Computed values

Si2H6(ads) → SiH3SiH2(ads) + H(ads) on Mo(321) at a Cl precoverage of 7.2 nm⁻² (supercell area of 1.11 nm²) was studied in optB88-vdW//rev-vdW-DF2 (remark: the same calculation in rev-vdW-DF2 missed its lab check on clean surfaces' barriers; the layer rearranges into a higher form than its reference, and a lower one may exist; an adsorbed state may be short-lived; it may split as it lands), where its activation energy from the adsorbed reactant equals 0.12 eV.
(CH3)2NNH2(ads) → CH3N(CH2)NH2(ads) + H(ads) on Rh(111) at a NH precoverage of 7.9 nm⁻² (supercell area of 1.01 nm²) was studied in rev-vdW-DF2 (remark: this method missed its lab check on clean surfaces' barriers; the barrier may be too high, as the path starts above the reactants' lowest state), where its activation energy from the adsorbed reactant equals 1.33 eV and its TS energy vs. gas-phase reactant equals 0.68 eV.
Within r2SCAN+rVV10//rev-vdW-DF2, the SiH3N(CH3)2* → N(CH3)2* + SiH3* step on MnP-type RhSi(011) (setting b < a < c) with Si termination and 12.6 Si atoms nm⁻² of precoverage (supercell area of 1.58 nm²) (remark: the same calculation in rev-vdW-DF2 missed its lab check on clean surfaces' barriers; the surface itself rearranges; the search may have missed a lower arrangement of the layer; DFT didn't follow the whole path) is found to have an activation energy from the adsorbed reactant of 0.50 eV, a transition-state energy relative to the separately adsorbed products of 1.14 eV and a TS energy vs. gas-phase reactant of -0.48 eV.
the reaction Co(CH2CHCH2)(CO)3* → Co(CH2CHCH2)(CO)2* + CO* on Si-terminated CoSi2(111) precovered with 6.1 Co per nm² (1.49 nm² cell) was studied in r2SCAN+rVV10//rev-vdW-DF2 (remark: the same calculation in rev-vdW-DF2 missed its lab check on clean surfaces' barriers; a bond is so stretched that an adsorbate may be little more than its pieces; may include the slab's own magnetism; the barrier may be far too high, as the path may not begin at the reactant's lowest pose), where its activation energy from the adsorbed reactant equals 0.79 eV.
Within r2SCAN+rVV10//rev-vdW-DF2, Ta(CH3O)4N* → Ta(CH3O)3N* + CH3O* on the N-terminated ε-TaN(10-11) surface (remark: the same calculation in rev-vdW-DF2 missed its lab check) is found to have an activation energy from the adsorbed reactant of 0.24 eV.
Within optB88-vdW//rev-vdW-DF2, the reaction Ru(Me-amd)2(CO)2* → Ru(CH3NC(CH3)NCH2)(Me-amd)(CO)2* + H* on Al-terminated RuAl(100) precovered with 2.5 CH3 per nm² (1.61 nm² cell, Me-amd: N,N'-dimethylacetamidinate) (remark: the same calculation in rev-vdW-DF2 missed its lab check on clean surfaces' barriers; the barrier may be far too high, as the path may not begin at the reactant's lowest pose) is found to have an activation energy from the adsorbed reactant of 1.71 eV.
Within rev-vdW-DF2, the reaction Cu(hfac)(vtms)* → Cu(CF3C(O)CC(CF3)O)(vtms)* + H* on Al/Cu-terminated η2-CuAl(001) (axes b < c < a) (hfac: hexafluoroacetylacetonate, vtms: vinyltrimethylsilane, SiC5H12) (remark: this method missed its lab check; the barrier may be too low, as DFT didn't follow the whole path; a much lower path may exist; it probably has a faster way to split) is found to have an activation energy from the adsorbed reactant of 1.91 eV and a TS energy vs. gas-phase reactant of -1.77 eV.
Within RPBE//rev-vdW-DF2, the reaction Al(Me-amd)(CH3)2* → Al(CH3)2* + Me-amd* on Al-terminated Ni2Al3(10-11) (Me-amd: N,N'-dimethylacetamidinate) is found to have an activation energy from the adsorbed reactant of 0.29 eV and a TS energy vs. gas-phase reactant of -0.22 eV.
Within rev-vdW-DF2, the reaction N2H4* → NH2NH* + H* on Ru(10-15) precovered with 0.6 cymene per nm² (1.69 nm² cell, cymene: p-cymene) (remark: this method missed its lab check on clean surfaces' barriers; the search may have missed a lower arrangement of the layer) is found to have an activation energy from the adsorbed reactant of 0.61 eV and a transition-state energy relative to the separately adsorbed products of 1.03 eV.
IrCl3(ads) → IrCl2(ads) + Cl(ads) on Ir(111) at a B precoverage of 21.3 nm⁻² (supercell area of 1.03 nm²) was studied in rev-vdW-DF2 (remark: this method missed its lab check on clean surfaces' barriers; the surface itself rearranges; it may split as it lands; the barrier may be too high, as the path starts above the reactants' lowest state; the saddle has no imaginary mode on a rigid slab; the search may have missed a lower arrangement of the layer), where its activation energy from the adsorbed reactant equals 0.41 eV.
CH3CCHC* → CH2CCHC* + H* on Si-terminated HfSi(210) (b < c < a) was studied in optB88-vdW//rev-vdW-DF2 (remark: the same calculation in rev-vdW-DF2 missed its lab check), where its activation energy from the adsorbed reactant equals 0.94 eV.
the reaction Ni(dmap)2* → Ni(CH3N(CH3)CH2C(CH3)O)(dmap)* + H* on Ni/Si-terminated NiSi(111) precovered with 2.6 N(CH3)2 per nm² (1.54 nm² cell, dmap: 1-dimethylamino-2-propoxide) was studied in optB88-vdW//rev-vdW-DF2 (remark: the same calculation in rev-vdW-DF2 missed its lab check on clean surfaces' barriers; the layer rearranges into a higher form than its reference, and a lower one may exist; a lower path, on which other bonds change too, may exist), where its activation energy from the adsorbed reactant equals 2.18 eV.
the reaction Ti(CH3CH(CH2)O)* → Ti* + CH3CH(CH2)O* on Si/Ti-terminated C54-TiSi2(131) (axes a < b < c) was studied in optB88-vdW//rev-vdW-DF2 (remark: the same calculation in rev-vdW-DF2 missed its lab check), where its activation energy from the adsorbed reactant equals 0.89 eV.
Al(CH3)2Cl* → Al(CH3)2* + Cl* on Al/Ni-terminated NiAl(110) with 1.2 iPr-amd per nm² (1.64 nm² cell, iPr-amd: N,N'-diisopropylacetamidinate) was studied in optB88-vdW//rev-vdW-DF2 (remark: the same calculation in rev-vdW-DF2 missed its lab check on clean surfaces' barriers), where its activation energy from the adsorbed reactant equals 0.45 eV and its TS energy vs. gas-phase reactant equals -0.50 eV.
Within r2SCAN+rVV10//rev-vdW-DF2, AlI3(ad) → AlI2(ad) + I(ad) on Al/Ir-terminated IrAl(110) precovered with 7.8 × 10¹⁴ Cl atoms/cm² (supercell area of 1.02 nm²) (remark: the same calculation in rev-vdW-DF2 missed its lab check on clean surfaces' barriers; the layer rearranges into a higher form than its reference, and a lower one may exist; the barrier may be too high, as the path starts above the reactants' lowest state; the saddle is mainly another motion than the bond's breaking) is found to have an activation energy from the adsorbed reactant of 0.42 eV.
the reaction Hf(NH3)CpCl* → HfCpCl* + NH3* on Hf/N-terminated HfN(100) was studied in rev-vdW-DF2 (remark: this method missed its lab check), where its activation energy from the adsorbed reactant equals 0.17 eV.
Within optB88-vdW//rev-vdW-DF2, the surface step Si2Cl6* → SiCl2SiCl3* + Cl* on the Ni termination of δ-Ni2Si(100) (cell axes b < a < c) covered beforehand with 3.8 CO per nm² (supercell area of 1.05 nm²) (remark: the same calculation in rev-vdW-DF2 missed its lab check on clean surfaces' barriers; the layer rearranges into a higher form than its reference, and a lower one may exist; DFT didn't follow the whole path) is found to have an activation energy from the adsorbed reactant of 0.45 eV.
the reaction Ti(CH3)(NH2)Cp2* → Ti(NH2)Cp2* + CH3* on N/Ti-terminated TiN(100) was studied in RPBE//rev-vdW-DF2 (remark: only an estimate, as no saddle converged), where its activation energy from the adsorbed reactant equals 0.46 eV.
the reaction Sc(MeCp)3* → Sc(cyclo[C(CH2)CHCHCHCH])(MeCp)2* + H* on Al/Sc-terminated Al3Sc(111) precovered with 6.9 H per nm² (2.03 nm² cell) was studied in optB88-vdW//rev-vdW-DF2 (remark: the same calculation in rev-vdW-DF2 missed its lab check on clean surfaces' barriers; the surface itself rearranges; the barrier may be too high, as the path starts above the reactants' lowest state; the search may have missed a lower arrangement of the layer), where its activation energy from the adsorbed reactant equals 1.38 eV.
Within rev-vdW-DF2, the reaction MoH2(Cp)* → MoH(Cp)* + H* on Si-terminated Mo5Si3(110) (remark: this method missed its lab check) is found to have an activation energy from the adsorbed reactant of 0.03 eV.
Within rev-vdW-DF2, the surface reaction MoF6_ad → MoF5_ad + F_ad on Si-terminated MoSi2(112) (tetragonal phase) in the presence of 7.3 coadsorbed H per nm² (supercell area of 1.24 nm²) (remark: this method missed its lab check on clean surfaces' barriers; the layer rearranges into a higher form than its reference, and a lower one may exist; a ligand has nearly left the adsorbed molecule; the surface itself rearranges; the saddle is mainly another motion than the bond's breaking) is found to have an activation energy from the adsorbed reactant of 0.32 eV.
Within optB88-vdW//rev-vdW-DF2, the surface reaction CH3N(CH)CH3* → N(CH3)2* + CH* on θ-phase CuAl2(101) (Al/Cu termination) (remark: the same calculation in rev-vdW-DF2 missed its lab check) is found to have an activation energy from the adsorbed reactant of 0.85 eV.
Within r2SCAN+rVV10//rev-vdW-DF2, the reaction Co(acac)3* → Co(CH3C(O)CHC(CH2)O)(acac)2* + H* on Co/Si-terminated CoSi(100) precovered with 10.2 H per nm² (1.56 nm² cell, acac: acetylacetonate) (remark: the same calculation in rev-vdW-DF2 missed its lab check on clean surfaces' barriers; the slab's lower magnetic state isn't used) is found to have an activation energy from the adsorbed reactant of 0.92 eV and a TS energy vs. gas-phase reactant of 0.15 eV.
Zr(C2H4)Cl3* splitting into ZrCl3* and C2H4* on the (110) facet of D0₂₃-ZrAl3, Al-terminated was studied in RPBE//rev-vdW-DF2, where its activation energy from the adsorbed reactant equals 1.10 eV.